First-principles data

When B on Ga's site next to a vacancy of N in wurtzite GaN in P63mc (net spin 0 μB at charge +3 and 1 μB at charge +2) is calculated with HSE06 + one-dimensional multiphonon theory (remark: one charge is never the lowest (negative U); from an extrapolated curve; other routes probably dominate; such values missed their lab check badly, and real capture can be far faster), the σn (direct multiphonon, 300 K, q = +3) is 2.7e-17 cm², the σn (direct multiphonon, 150 K, q = +3) is 2.4e-18 cm², the σn (direct multiphonon, 450 K, q = +3) is 2.1e-16 cm², the Cn (300 K, direct multiphonon capture, defect charge q = +3 before capture) is 7.2e-10 cm³/s and the thermal activation energy of σn near 300 K, electron capture at q = +3 is 0.12 eV. We ran rev-vdW-DF2 on an ordered monolayer of the phosphonic acid C10H6F17O3P (R-PO(OH)2 → RPO3* + H2, R = 1H,1H,2H,2H-perfluorodecyl) on (111) face of bare aluminum (grafting density 2.42 molecules/nm², 1 per simulation cell) (remark: this kind of calculation missed its lab check) and found that its film thickness from the topmost atom of the uncoated substrate to the topmost atom of the monolayer, ignoring hydrogen is 12.1 Å.